Q: What does MACE-MPA-0 (machine-learned potential) give for the (11-20) surface plane of ordered GaP0.5As0.5 (P3m1, trigonal) (film 3.9 angstroms in thickness)?
A: The γ_surf is 0.56 J/m².

Q: What does r2SCAN meta-GGA give for NaLiTaNbO6 (R3)?
A: The mass per unit volume is 5.869 g/cm^3, the mean NN distance is 1.966 Å, the a is 5.326 Å, the c lattice constant is 13.81 Å, the Li–neighbour distance averaged over the 6 closest atoms is 2.202 Å and the Na–neighbour distance averaged over the 6 closest atoms is 2.387 Å.